Calculated properties

| Crystal | System | Theory | Remark | Log10 of the rate constant of the reaction from the adsorbed state in s⁻¹ (250 °C) |
|---|---|---|---|---|
| a-SiO2 (4.1 OH/nm²) | reaction O-H* + Ru(EtCp)2 → O-Ru(EtCp)* + EtCpH (Ru(EtCp)2 = bis(ethylcyclopentadienyl)ruthenium) at a full inhibitor layer of benzoic acid (bound by PhCOOH + OH* → C7H5O2* + H2O; 3.4 per nm²), A = 1.45 nm², P = 10 Pa | transition-state theory on rev-vdW-DF2//r²SCAN+rVV10 | not checked against measurements; from a constrained structure, not a true saddle; one patch of a glass that a learned potential made; the slab has a lower form; with estimated vibrations | -56.1 |
| amorphous HfO2 with 6.7 OH per nm² | reaction O-[C5H10F3Si]* + Hf(NMe2)4 → O-Hf(NMe2)3* + [C5H10F3Si]NMe2 (Hf(NMe2)4 = tetrakis(dimethylamido)hafnium) at a full inhibitor layer of (dimethylamino)dimethyl(3,3,3-trifluoropropyl)silane (bound by SiMe2(C2H4CF3)(NMe2) + H* → SiC5H10F3* + C2H7N; 1.7 per nm²), 1.19 nm² cell, gas at 10 Pa | transition-state theory on ωB97M-V//r²SCAN+rVV10 | not checked against measurements; an unconfirmed saddle; one patch of a glass that a learned potential made; other bonds change too; with estimated vibrations | -6.6 |
| clean tungsten (110) surface | reaction Mo(CO)6 → Mo(CO)5* + CO* at a full inhibitor layer of 1-octanethiol (bound by OctSH → C8H17S* + ½ H2; 6.1 per nm²), A = 1.48 nm², P = 10 Pa | transition-state theory on optB88-vdW//r²SCAN+rVV10 | not checked against measurements; from a constrained structure, not a true saddle; the inhibitors move aside, over an unknown barrier; the top may be a constrained point on the way into the layer; with estimated vibrations | -45.9 |